Computed values

Formula & Symmetry & System & Method & Remark & Result \\
\hline
CuNb$_{4}$Si & P4/mcc & - & r2SCAN meta-GGA & - & dimensionless electron–phonon coupling (EPC) strength λ 0.67; percentage of the electron-phonon coupling constant λ from the three lowest branches 23 %; superconducting transition temperature 4.2 K; T$_{c}$^aniso 4.5 K; Tc (McMillan) 4.5 K; Allen–Dynes T$_{c}$ 4.6 K \\
Ni3(AsO4)2 & P-1 & at 300 K & r2SCAN+U & - & lattice thermal conductivity κ$_{L}$ in the a direction 5.5 W/(m K); lattice thermal conductivity along [010] 5.2 W/(m K); LTC along the c-axis 4.8 W/(m K) \\
Ba$_{2}$CeO$_{6}$Sb & C2/m & - & r2SCAN+U & without LO-TO splitting & highest optical phonon frequency at Γ 728 cm⁻¹ \\
Se$_{4}$TiZr & P2/m & electrons in the conduction band & r2SCAN+SOC & The undoped crystal's own electrons and holes change the coefficient by 10 μV/K or more up to 10²⁰ per cm³ at 300 K, up to 10²⁰ at 600 K and up to 10²¹ at 900 K, and the second set's often at heavier doping and lower temperature too. Those values, of which some even have their sign reversed, hang on the overlap, and on giving electrons and holes the same relaxation time. r2SCAN can close a real gap. HSE06 gives these bands a gap of 0.23 eV & (PF/τ)_max (300 K, abs(S) ≥ 100 μV/K) 15 ×10¹⁰ W/(m K² s) \\